Within optB88-vdW//rev-vdW-DF2, cyclic CH(O)CH₂CH₂CHCHCH₂CH₂CH adsorbed on the Pt(111) surface (remark: the same calculation in rev-vdW-DF2 missed its lab check) is found to have a formation energy (gas-phase references: H₂O, CH₄, H₂) of 7.27 eV.
The bound S–vacancy pair, with the vacancy on the Mo site, in MoN [Pnma, No. 62] (S coordinated by 5 Mo and 4 N, host N displaced from the lattice sites) was studied in r2SCAN meta-GGA (remark: rough, from a coarse k-mesh), where its relaxation volume equals 12.2 Å^3.
Within HSE06-D3(BJ)//r²SCAN+rVV10, the reaction H2Se(g) → SeH* + H* (dissociative adsorption) at the two atoms of one dimer (bare Ge and bare Ge) on 2×1 reconstruction of the clean Ge(001) surface (surface cell area 2.56 nm²) (remark: not checked against measurements) is found to have an adsorption energy of the reactant before it reacts (negative values mean binding) of -0.95 eV and an energy of reaction, from isolated reactants to product of -1.98 eV.
A Cd_Ga-Mg_Ga pair in wurtzite GaN (charge 0, spin 1, about Cs symmetry, nucleus: Ga with 4 N at 1.90 to 1.95 Å, 3.98 Å from the atom with the most spin, mean of 2 alike) was studied in HSE06 hybrid DFT (remark: the isotropic part lacks core polarization), where its ⁶⁹Ga isotropic hyperfine coupling equals -46.4 MHz and its Ga-69 dipolar hyperfine constant A_dip (A∥ = A_iso + 2A_dip) equals 1.15 MHz.
antipolar orthorhombic (Pbca) ZrO2 with Y on 12.5% of the cation sites and W on 6.25% of the cation sites (stress-free, one quasi-random Zr26Y4W2O64 cell) was studied in HSE06 on r²SCAN+rVV10 geometries (remark: not checked against measurements), where its energy above the polar orthorhombic phase (Pca2_1) equals 1.5 meV per formula unit.
Si on Sn's site in rutile SnO2 [P42/mnm] (net spin 1 μB at charge +1 and 0 μB at charge 0) was studied in DD-r²SCAN (remark: such values missed their lab check), where its vertical emission energy for radiative electron capture at charge state +1 equals 1.38 eV, its vertical optical transition energy for electron ionization at q = 0 equals 3.97 eV and its vertical absorption energy for exciting a valence band electron to the defect at charge +1 equals 2.60 eV.
A Ga atom (neighbours O at 1.84, 1.92, 1.95 and 2.11 Å; H at 1.66 Å; nearest metal Ga at 2.86 Å; 1.66 Å from the defect) at interstitial H (charge -1; as H on metal; nearest metals Ga at 1.7 Å, Zn at 1.9 Å, Ga at 2.5 Å, Ga at 2.6 Å and Ga at 3.2 Å) in amorphous mixed oxide of indium, gallium and zinc in the atomic proportions 1:4:1 was studied in r2SCAN meta-GGA (remark: not checked against measurements; a learned potential made the glass; usually not the lowest form at this charge; without the cell's charged background, about 0.2 eV higher per unit of positive charge; with the core hole its sign may differ), where its initial-state Ga 1s core-level binding energy shift relative to the Ga average in the defect-free film equals -0.32 eV and its initial-state Ga 1s core-level shift (CLS) from the same atom's binding energy in the pristine structure equals -0.09 eV.
The Feᵢ defect in zinc-blende ZnTe was studied in DD-RSH-CAM (remark: a lower state may be missing; spin-orbit coupling matters here, and is left out; less sure for a partly filled d or f shell; the guest may have taken a host atom's site; this method missed its lab check), where its (+/0) defect level above the top of the valence band equals 1.71 eV and its (+/0) defect level below the bottom of the conduction band equals 1.09 eV.
SiClI₃ adsorbed on tetragonal MoSi₂(110) with mixed Mo/Si termination was studied in rev-vdW-DF2 (remark: this method missed its lab check on binding energies), where its harmonic-oscillator adsorption free energy at 10 Pa, 200 °C equals -1.78 eV, its harmonic-oscillator adsorption free energy at 10 Pa, 300 °C equals -1.51 eV and its harmonic-oscillator adsorption free energy at 10 Pa, 400 °C equals -1.24 eV.
Within optB86b-vdW on r²SCAN geometries, vacancy-mediated Be diffusion in VN [P6̄m2, No. 187] (on the N sublattice, in a pair with one N vacancy) (remark: not checked against measurements; a structure wasn't relaxed in its final electronic state; activation energies built on it missed their lab check) is found to have a migration barrier within the (001) plane of 3.07 eV, an upper bound on the barrier to 3D long-range migration, Em of 3.93 eV and a highest saddle-point energy for solute jumps, relative to the most stable solute–vacancy pair of 2.05 eV.
Within r²SCAN with semicore states, a Ga atom (bonded to 4 O at 1.83 to 1.90 Å) (the higher in coupling of 2 such) in a-Ga-Zn-O (cation ratio Ga:Zn = 5:1) (quenched, defect-free, sample ID 3) (remark: such values missed their lab check; a learned potential made the glass) is found to have a gallium-71 quadrupolar coupling C_Q of 21.4 MHz.
the reaction Ir(CH2CHCHCH2)(Cp)* → Ir(CH2CHCHCH2)* + (Cp)* on Ir(211) was studied in r²SCAN+rVV10//rev-vdW-DF2 (remark: the same calculation in rev-vdW-DF2 missed its lab check; DFT didn't follow the whole path), where its intrinsic activation energy of the surface step, from the adsorbed reactant equals 0.05 eV and its energy of the activated complex relative to the reactant in the gas phase equals -5.06 eV.
The W_Pb defect in rock-salt PbSe [Fm3̄m, No. 225] was studied in HSE06 hybrid DFT, where its nearest-neighbour W–Se distance, charge state +1 equals 2.63 Å and its W off-site displacement, q = +1 equals 0.05 Å.
Within transition-state theory on r²SCAN+rVV10, the etch step CF4(g) → CF3 (on 1 O) + F (on 1 Ge) (CF4 breaking its C-F bond) on pristine rutile GeO₂(110) (1.07 nm² supercell) (remark: not checked against measurements; sensitive to the slab's thickness) is found to have a log base 10 of the number of barrier crossings per second per open site from the gas at 25 °C and 1 Torr of -23.2, a log base 10 of the number of barrier crossings per second per open site from the gas at 250 °C and 1 Torr of -12.4, a log base 10 of the number of barrier crossings per second per open site from the gas at 600 °C and 1 Torr of -6.5, a base-10 logarithm of the first-order rate constant in s⁻¹ for reaction of the adsorbed reactant at 25 °C of -19.6, a base-10 logarithm of the first-order rate constant in s⁻¹ for reaction of the adsorbed reactant at 250 °C of -6.1 and a base-10 logarithm of the first-order rate constant in s⁻¹ for reaction of the adsorbed reactant at 600 °C of 1.1.
The Ni_Cd defect in zinc-blende CdTe [F4̄3m, No. 216] was studied in r²SCAN+rVV10, where its number of unpaired spins in charge state 0 equals 2, its number of unpaired spins in charge state -1 equals 1, its on-site magnetic moment of Ni in the 0 charge state, integrated over the PAW sphere equals 1.31 μB and its on-site magnetic moment of Ni in the -1 charge state, integrated over the PAW sphere equals 0.86 μB.
a bilayer of GaSe-type GaInSe2 (Se-In-Ga-Se from the bottom) on SnSe2 sliding from AbC AccA to AbC BaaB stacking (stacking listed bottom to top, anions in uppercase, layers strained to a common in-plane lattice constant) was studied in DFT-LDA (remark: not checked against measurements), where its lattice constant a equals 3.797 Å, its change in electrostatic potential difference across the slab (vacuum above minus vacuum below) equals -89.8 mV, its switchable out-of-plane polarization P_2D (half the absolute change in dipole per area) equals 0.397 pC/m, its sliding barrier height leaving AbC AccA stacking equals 26.68 meV per unit cell, its areal sliding barrier from AbC AccA stacking equals 2.137 meV Å⁻² and its sliding barrier per unit cell out of AbC BaaB stacking equals 10.40 meV per unit cell.
Within r²SCAN with semicore states, a Zn atom (bonded to 4 O at 1.94 to 2.15 Å) in amorphous In-Zn oxide (In:Zn = 1:2) (defect-free, quenched sample 4) (remark: such values missed their lab check; a learned potential made the glass) is found to have an electric quadrupole interaction constant C_Q(⁶⁷Zn) of -26.5 MHz.
the reaction SiH3N(CH3)2* → N(CH3)2* + SiH3* on Ni-terminated δ-Ni2Si(100) (axes b < a < c) precovered with 2.9 CH2CHCH2 per nm² (1.05 nm² surface supercell) was studied in rev-vdW-DF2 (remark: the barrier may be too high, as the path starts above the reactants' lowest state; the layer rearranges into a higher form than its reference, and a lower one may exist), where its length of the breaking N-Si bond in the transition state equals 2.63 Å, its ν‡ (magnitude of the imaginary frequency, fixed slab) equals 92 cm⁻¹, its net Bader charge of the adsorbate at the transition state equals -0.54 e and its zero-point vibrational energy correction to the forward reaction barrier equals 0.04 eV.
Within HSE06 hybrid DFT, an Al_Si-Ga_Si pair in quartz (SiO₂) [P3₂21, No. 154] (charge -1, spin 1/2, about C1 symmetry, nucleus: Si with 4 O at 1.58 to 1.63 Å, 3.67 Å from the atom with the most spin) (remark: the isotropic part lacks core polarization) is found to have a weakest principal silicon-29 hyperfine coupling of 0.41 MHz, a ²⁹Si hyperfine parameter A2 (principal values ordered by magnitude) of 1.18 MHz and a silicon-29 hyperfine interaction along the principal axis of strongest coupling of 1.36 MHz.
Within rev-vdW-DF2, an ordered monolayer of the carboxylic acid C7H5F9O2 (R-COOH → RCOO* + H*, R = 1H,1H,2H,2H-perfluorohexyl, H* on a surface anion) on bare monoclinic WO3(001) (1.84 molecules per nm², 1 per cell) (remark: this kind of calculation missed its lab check; such tilts were far too large; protons moved, so the layer isn't quite the equation's product) is found to have an angle between the chain axis and the surface normal of 68 °.
An In atom (bonded to 5 O; 3.83 Å from the defect) at an O vacancy holding one H (charge +1; as H on metal; the missing O was bonded to 3 In; nearest metals In at 1.7 Å, In at 2.0 Å, In at 3.3 Å, Zn at 3.5 Å and In at 3.6 Å) in a-In-Zn-O (cation ratio In:Zn = 2:1) was studied in r2SCAN meta-GGA (remark: not checked against measurements; a learned potential made the glass; includes a lasting rearrangement of the glass; without the cell's charged background, about 0.2 eV higher per unit of positive charge; with the core hole its sign may differ), where its initial-state In 1s core-level binding energy shift relative to the In average in the defect-free film equals 0.22 eV and its initial-state In 1s core-level shift (CLS) from the same atom's binding energy in the pristine structure equals -0.07 eV.
Within PBEsol ΔSCF on r²SCAN+rVV10 geometries, an N atom (bonded to 2 C and Ta, and to Hf of the surface; one of 2 alike) of intact adsorbed Ta(NMe2)5 on bare monoclinic HfO2(-111) (coverage 0.76 per nm²) (remark: its lab check passed, but had no case like this; partly dissociated, with a bond stretched by over 18%) is found to have a BE(N 1s) relative to E_vac of the surface prior to adsorption (single-line experimental calibration) of 402.98 eV.
Within DD-PBE0 on r²SCAN geometries, an additional molybdenum atom in the amorphous TiSi₂O₆ matrix (total charge +2, sample mean over the set of cells) (remark: not checked against measurements; a learned potential made the glass) is found to have a migration energy barrier to a distance of 10 Å, referenced to the lowest site of 2.61 eV.
interstitial O at the coincidence interface of Al-terminated θ-CuAl2(001) with N-terminated WC-type TaN(0001) (one solute atom per 1.08 nm², matched at 3:15 surface cells, rotated by 15°, TaN strained by 0.1% and -3.7%) was studied in r2SCAN meta-GGA (remark: this method missed its lab check; an idealized interface, with no sites tried inside the TaN; the fracture surfaces are metastable; the host has moments that may be an artifact; the conductor would break within itself first), where its solute-induced change in the work of separation per solute atom in the Rice-Wang model, solute on the TaN side after fracture (negative = embrittling) equals 1.58 eV and its W_sep(segregated) − W_sep(clean) per unit area, solute on the TaN fracture surface equals 0.23 J/m^2.
Within binary-encounter-Bethe (BEB) theory on Hartree-Fock orbitals with an ωB97M-V threshold, gaseous SeCl(NHtBu) (name: (tert-butylamido)chloroselenium) (remark: this method missed its lab check) is found to have a maximum total ionisation cross section by electron impact of 19.5 Å².
Within r2SCAN meta-GGA, an O atom (bonded to 2 In and 1 Zn; 3.96 Å from the defect) at an O vacancy holding one H (charge -1; as H on metal; the missing O was bonded to 2 In and 2 Zn; nearest metals Zn at 1.8 Å, Zn at 1.9 Å, In at 2.4 Å, In at 3.1 Å and Zn at 3.5 Å) in amorphous mixed oxide of indium, gallium and zinc in the atomic proportions 2:1:3 (remark: not checked against measurements; a learned potential made the glass; the structure isn't a minimum in HSE06; it may ionize in a larger cell; metals trap two of the electrons, and in HSE06 such forms are almost never as stable as charge +1; without the cell's charged background, about 0.2 eV higher per unit of positive charge; with the core hole its sign may differ) is found to have an initial-state O 1s core-level binding energy shift relative to the O average in the defect-free film of -0.59 eV and an initial-state O 1s core-level shift (CLS) from the same atom's binding energy in the pristine structure of -0.06 eV.
The reaction AsH* → As* + H* (decomposition of an adsorbed fragment; the group's H moves to a surface Ge atom that is two bonds from its site) bridging the two atoms of one dimer (Ge and Ge) on Ge-terminated Si(001)-2×1, otherwise clean (2.36 nm² surface cell) was studied in r²SCAN+rVV10 (remark: the path was followed in a higher electronic state), where its zero-point correction to the reaction energy equals 0.00 eV.
(Be, Si)-codoped w-GaN with Be on 25% and Si on 25% of cation sites (fully relaxed, one Ga₂₄Be₁₂Si₁₂N₄₈ SQS, uniform switching through the layered hexagonal (P6_3/mmc) structure) was studied in r2SCAN meta-GGA (remark: not checked against measurements), where its switching barrier Eb equals 486.5 meV per formula unit, its reaction energy of polarization switching, E_final − E_initial, without dopant rearrangement equals -2.8 meV per formula unit and its spontaneous polarization Ps (half the switched charge along c) equals 146.5 μC cm⁻².
The Ir_In defect in ordered In₀.₂₅Al₀.₇₅P [P4̄3m, No. 215] (ordered phase of the alloy) was studied in HSE06 hybrid DFT, where its nearest-neighbour Ir–P distance, charge state +2 equals 2.27 Å, its Ir off-site displacement, q = +2 equals 0.02 Å, its nearest-neighbour Ir–P distance, charge state +1 equals 2.29 Å, its Ir off-site displacement, q = +1 equals 0.07 Å, its nearest-neighbour Ir–P distance, charge state 0 equals 2.32 Å and its Ir off-site displacement, q = 0 equals 0.01 Å.
Within r2SCAN meta-GGA, the C-O pair (both atoms off-center substitutionals on Ni sites) in NiSi [Pnma, No. 62] (MnP-type structure, 96-site supercell, pair separation 2.54 Å, ideal site separation 2.65 Å, 1 shared host neighbour(s), C coordinated by 4 Si, O coordinated by 3 Si) is found to have a minimum O-Si distance of 1.77 Å and an off-centre shift of oxygen relative to its lattice site of 1.45 Å.
Within ωB97M-V//ωB97X-D3(BJ), WHF₅ + H₂ → WH₂F₄ + HF (gas-phase protonolysis) (remark: this method missed its lab check on transition metals' reaction enthalpies) is found to have a reaction enthalpy ΔHr (298 K) of 76.9 kJ/mol, a ΔG_rxn (100 °C, 1 bar) of 71.5 kJ/mol, a ΔG_rxn (200 °C, 1 bar) of 70.1 kJ/mol, a ΔG_rxn (300 °C, 1 bar) of 68.8 kJ/mol and a ΔG_rxn (400 °C, 1 bar) of 67.7 kJ/mol.
Within r²SCAN+rVV10, the reaction Si-H + H2S → Si-SH + H2 of one molecule with one Si-H bond in hydrogenated amorphous silicon, with 10% H (modelled as H12Si108) (at one 1.5 Å bond picked for a low transition state, with the attacked Si bonded to 1 H and 3 Si, and the leaving H to 1 Si, with the molecule beside it, before it reacts) (remark: a learned potential made the glass; other bonds change too) is found to have a Si–H distance for the scissile bond (attacked to departing atom) of 1.49 Å, a distance between the attacked Si and the S of the molecule of 3.97 Å, a S(molecule)–H(transferred) distance of 1.36 Å and a H–H distance between the leaving and transferred atoms of 2.29 Å.